DFT results

We ran r2SCAN+rVV10 on r2SCAN geometries on an Li atom inserted into amorphous LaAlO3 (Fermi level at mid-gap) (remark: not checked against measurements; a learned potential made the glass) and found that its lowest-energy charge state is 1 e. We ran r2SCAN+rVV10 on r2SCAN geometries on a single Zn impurity atom in amorphous BN with sp² bonding (Fermi level at mid-gap) (remark: not checked against measurements; the glass is a bond-switching model; no lower charge was tried) and found that its lowest-energy charge state is 0.00 e. We ran DFT-r2SCAN on an Cu atom inserted into amorphous TiO2 (Fermi level at mid-gap) (remark: not checked against measurements; a learned potential made the glass) and found that its lowest-energy charge state is 2 e. When a-SiO2 (low density) containing one interstitial Zn atom (Fermi level at mid-gap) is calculated with DFT-r2SCAN (remark: not checked against measurements; the glass is a bond-switching model; no lower charge was tried), the lowest-energy charge state is 0.00 e. When Be on Ga's site at the Ga core of the 90° Shockley partial in GaAs (F-43m) (Burgers vector 1/6⟨112⟩, line along ⟨110⟩, glide plane (111), core structure: glide set, with the double-period reconstruction, one defect per 16.0 Å of line) is calculated with HSE06 on r2SCAN geometries (remark: not checked against measurements), the equilibrium charge state q at the dislocation core for EF = E_VBM + Eg/2 is 1 e and the most stable charge state in the bulk with the Fermi level at mid-gap is -1 e. When an Sb atom inserted into amorphous Si3N4 (Fermi level at mid-gap) is calculated with PBEsol on r2SCAN geometries (remark: not checked against measurements; a learned potential made the glass; the guest binds to a flaw of the glass in some cells), the lowest-energy charge state is 1 e. We ran PBEsol on r2SCAN geometries on potassium interstitial in hydrogenated silicon nitride glass (SiN:H), 20 at.% hydrogen (Fermi level at mid-gap) (remark: not checked against measurements; the glass is a bond-switching model; the guest binds to a flaw of the glass in some cells) and found that its lowest-energy charge state is 1 e. When an Al atom inserted into amorphous SiBCN containing 8% H (Fermi level at mid-gap) is calculated with PBEsol on r2SCAN geometries (remark: not checked against measurements; the glass is a bond-switching model; the guest binds to a flaw of the glass in some cells; this method may prefer other sites), the lowest-energy charge state is 1 e. We ran DFT-r2SCAN on an extra Rb atom in hydrogenated amorphous silicon carbonitride (SiCN:H) with 39% H (Fermi level at mid-gap) (remark: not checked against measurements; the glass is a bond-switching model) and found that its lowest-energy charge state is 1 e. We ran PBEsol on r2SCAN geometries on ruthenium interstitial in hydrogenated silicon nitride glass (SiN:H), 20 at.% hydrogen (Fermi level at mid-gap) (remark: not checked against measurements; the glass is a bond-switching model) and found that its lowest-energy charge state is 0.00 e. We ran PBEsol on r2SCAN geometries on an extra K atom in phosphosilicate glass with one P to eight Si (Fermi level at mid-gap) (remark: not checked against measurements; the glass is a bond-switching model) and found that its lowest-energy charge state is 1 e. We ran DFT-r2SCAN on an extra Al atom in densified amorphous SiO2 (Fermi level at mid-gap) (remark: not checked against measurements; the glass is a bond-switching model) and found that its lowest-energy charge state is 1 e. We ran r2SCAN+rVV10 on r2SCAN geometries on an Al atom inserted into amorphous Si4O5N2 (Fermi level at mid-gap) (remark: not checked against measurements; a learned potential made the glass) and found that its lowest-energy charge state is 1 e. When an Mg atom inserted into amorphous InGaZnO4 (Fermi level at mid-gap) is calculated with DD-PBE0 on r2SCAN geometries (remark: not checked against measurements; a learned potential made the glass), the lowest-energy charge state is 2 e. When Zn dissolved interstitially in a-SiCN:H with 21% H (Fermi level at mid-gap) is calculated with r2SCAN+rVV10 on r2SCAN geometries (remark: not checked against measurements; the glass is a bond-switching model; no lower charge was tried; the guest binds to a flaw of the glass in some cells), the lowest-energy charge state is 0.00 e. When an extra Pb atom in fluorosilicate glass (SiOF) with 7% F (Fermi level at mid-gap) is calculated with HSE06 on r2SCAN geometries (remark: not checked against measurements; the glass is a bond-switching model), the lowest-energy charge state is 1 e. When 90° Shockley partial dislocation with an Cr interstitial in Si (No. 227) (Burgers vector 1/6⟨112⟩, line along ⟨110⟩, glide plane (111), core structure: glide set, with the double-period reconstruction, one defect per 15.4 Å of line) is calculated with HSE06 on r2SCAN geometries (remark: not checked against measurements), the equilibrium charge state q at the dislocation core for EF = E_VBM + Eg/2 is 1 e and the most stable charge state in the bulk with the Fermi level at mid-gap is 1 e. When an interstitial Na atom in phosphosilicate glass with P/Si ratio 1/8 (Fermi level at mid-gap) is calculated with r2SCAN+rVV10 on r2SCAN geometries (remark: not checked against measurements; the glass is a bond-switching model), the lowest-energy charge state is 1 e. When an Ir atom inserted into amorphous HfSiO4 (Fermi level at mid-gap) is calculated with DD-PBE0 on r2SCAN geometries (remark: not checked against measurements; a learned potential made the glass), the lowest-energy charge state is 1 e. We ran DFT-r2SCAN on an Ru atom inserted into amorphous AlN (Fermi level at mid-gap) (remark: not checked against measurements; a learned potential made the glass) and found that its lowest-energy charge state is 0.00 e. When an Ru atom inserted into amorphous Hf2Si2O5N2 (Fermi level at mid-gap) is calculated with HSE06 on r2SCAN geometries (remark: not checked against measurements; a learned potential made the glass), the lowest-energy charge state is 1 e. When an extra In atom in amorphous Ta2O5 (Fermi level at mid-gap) is calculated with PBEsol on r2SCAN geometries (remark: not checked against measurements; a learned potential made the glass), the lowest-energy charge state is 3 e. We ran r2SCAN+rVV10 on r2SCAN geometries on an added Zn atom in organosilicate glass (SiCOH), methyl-to-silicon ratio 2:3 (Fermi level at mid-gap) (remark: not checked against measurements; the glass is a bond-switching model; no lower charge was tried) and found that its lowest-energy charge state is 0.00 e. When an Zn atom inserted into amorphous AlN (Fermi level at mid-gap) is calculated with HSE06 on r2SCAN geometries (remark: not checked against measurements; a learned potential made the glass; no lower charge was tried), the lowest-energy charge state is 2 e. We ran r2SCAN+rVV10 on r2SCAN geometries on K dissolved interstitially in a-SiCN:H with 21% H (Fermi level at mid-gap) (remark: not checked against measurements; the glass is a bond-switching model; the guest binds to a flaw of the glass in some cells) and found that its lowest-energy charge state is 1 e. When an K atom inserted into amorphous Na2Si2O5 (Fermi level at mid-gap) is calculated with PBEsol on r2SCAN geometries (remark: not checked against measurements; a learned potential made the glass), the lowest-energy charge state is 1 e. We ran DFT-r2SCAN on thallium interstitial in hydrogenated silicon nitride glass (SiN:H), 20 at.% hydrogen (Fermi level at mid-gap) (remark: not checked against measurements; the glass is a bond-switching model; the guest binds to a flaw of the glass in some cells) and found that its lowest-energy charge state is 1 e. We ran PBEsol on r2SCAN geometries on amorphous SiOₓ (x = 1.5) containing one interstitial Zn atom (Fermi level at mid-gap) (remark: not checked against measurements; the glass is a bond-switching model; no lower charge was tried) and found that its lowest-energy charge state is 0.00 e. When interstitial H at the C core of the Frank partial of vacancy type in SiC (No. 186) (4H polytype, Burgers vector 1/4[0001], line along ⟨11-20⟩, fault plane (0001), lowest core structure found, one defect per 12.3 Å of line) is calculated with HSE06 on r2SCAN geometries (remark: not checked against measurements), the equilibrium charge state q at the dislocation core for EF = E_VBM + Eg/2 is 0.00 e, the most stable charge state in the bulk with the Fermi level at mid-gap is 1 e, the +1/0 charge-state transition energy at the dislocation core, referenced to the bulk valence band edge is 1.53 eV and the ε(+1/-1) − E_VBM in the bulk is 1.77 eV. We ran HSE06 on r2SCAN geometries on an extra Sn atom in amorphous sp²-bonded BN (Fermi level at mid-gap) (remark: not checked against measurements; the glass is a bond-switching model; no lower charge was tried; this method may prefer other sites) and found that its lowest-energy charge state is 2 e. When an Co atom inserted into amorphous GeSe2 (Fermi level at mid-gap) is calculated with DD-PBE0 on r2SCAN geometries (remark: not checked against measurements; a learned potential made the glass; the guest binds to a flaw of the glass in some cells), the lowest-energy charge state is 0.00 e. We ran HSE06 on r2SCAN geometries on 30° Shockley partial dislocation with an Cu interstitial in Ge (No. 227) (Burgers vector 1/6⟨112⟩, line along ⟨110⟩, glide plane (111), core structure: glide set, with its core atoms paired along the line, one defect per 16.1 Å of line) (remark: not checked against measurements; an electronic state is unsure) and found that its equilibrium charge state q at the dislocation core for EF = E_VBM + Eg/2 is -1 e, its most stable charge state in the bulk with the Fermi level at mid-gap is 1 e and its +1/-1 charge-state transition energy at the dislocation core, referenced to the bulk valence band edge is 0.31 eV.